DFT results

compound  symmetry  case  method  remark  result
C  Fd-3m  intrinsic stacking fault on (111), under 3% compressive strain along the plane's normal, counting the work against that constant stress  PBEsol on r²SCAN geometries  not checked against measurements  fault energy per unit area 498 mJ/m²
Al  Fm-3m  intrinsic stacking fault on (111), in a short supercell  r2SCAN meta-GGA  this method missed its lab check on alloys  fault energy per unit area 160 mJ/m²
the intrinsic stacking fault on (111) in a random fcc Cu0.75Ag0.25 alloy  -  without segregation  PBEsol on r²SCAN geometries  the same calculation in r2SCAN missed its lab check  SFE 36.4 mJ/m²
InP  F-43m  coherent twin boundary on (111), a rotation twin, under 3% compressive strain along the plane's normal, counting the work against that constant stress  HSE06 on r²SCAN geometries  not checked against measurements  fault energy per unit area 11.1 mJ/m²